1. 2H-WS<sub>2</sub> (P63/mmc) substitutionally doped with nitrogen to 3.7×10²⁰ cm⁻³ (1% of the sulfur sites), bulk layered compound, periodic impurities in the neutral charge state, lattice vectors from r2SCAN+rVV10 before doping, SOC off: r2SCAN on r2SCAN+rVV10 geometries (remark: not checked against measurements) calculated band gap of the undoped host 1.149 eV
2. R3m InGaZnO<sub>4</sub> with 11.1% of the Ga atoms replaced by Y (1.4×10²¹ cm⁻³), ordered uncharged dopants in a crystal with separate gallium and zinc layers, r2SCAN-optimized lattice of the undoped material, spin-orbit effects ignored: TASK on r2SCAN geometries (remark: not checked against measurements) calculated band gap of the undoped host 2.672 eV, calculated gap between the doped cell's filled and empty bands (at the sampled k-points) 2.791 eV